DFT results

| formula | system | theory | remark | result |
|---|---|---|---|---|
| amorphous In2O3 | O atom (bonded to 3 In; to 4 In without the defect; 2.91 Å from the defect) at an O vacancy holding one H (charge +1; as H on metal; the missing O was bonded to 4 In; nearest metals In at 2.2 Å, In at 2.2 Å, In at 2.4 Å, In at 2.6 Å and In at 3.6 Å) | r²SCAN | not checked against measurements; a learned potential made the glass; includes a lasting rearrangement of the glass; without the cell's charged background, about 0.2 eV higher per unit of positive charge; with the core hole its sign may differ | initial-state O 1s core-level binding energy shift relative to the O average in the defect-free film 0.16 eV; initial-state O 1s core-level binding energy shift relative to the same atom in the defect-free structure -0.04 eV |
| the reaction Ru(C6H6)(tmm)* → Ru(CH2C(CH)CH2)(C6H6)* + H* on Ru(0001) precovered with 12.6 O per nm² | 1.59 nm² cell, tmm: trimethylenemethane | harmonic transition-state theory on RPBE//rev-vdW-DF2 | the barrier may be too low, as DFT didn't follow the whole path; any barrier to entering the layer is left out | log10 of the reactive sticking coefficient at 300 °C, neglecting site blocking by the layer -26.8 |
| amorphous InGaZnO4 of low density (4.75 g/cm³) | Ga atom (bonded to 4 O; 3.39 Å from the defect) at an O vacancy (charge 0; the missing O was bonded to 1 In, 1 Ga and 1 Zn; nearest metals Ga at 1.5 Å, In at 1.9 Å, Zn at 2.2 Å, Ga at 3.3 Å and Ga at 3.4 Å) | r²SCAN | such values missed their lab check; a learned potential made the glass | ⁷¹Ga quadrupole coupling constant (C_Q) 32.5 MHz; EFG asymmetry parameter η 0.51 |
| N at the Rh/β-Si3N4 coincidence phase boundary, (111) plane of Rh against (0001) plane of β-Si3N4 | substituting for Rh 0.4 Å from the interface plane, one solute atom per 1.56 nm², matched at 25:3 surface cells, rotated by 30°, Si3N4 strained by 2% and 2% | r²SCAN | not checked against measurements; an idealized interface, with no sites tried inside the Si3N4; the solute relaxes over 1 Å off that site | solute segregation energy, referenced to an interstitial site in bulk Rh (negative values favour segregation) -0.87 eV |